First-principles data

r2SCAN run on Mg3NiRh2Zn3 (P-62m) finished: bulk modulus B_0 = 106 GPa
r2SCAN run on hexagonal ZnHf4N3 (P63/mmc) finished: worst-axis resistivity scaling figure of merit ρ_0 × λ = 22.0 ×10⁻¹⁶ Ω m²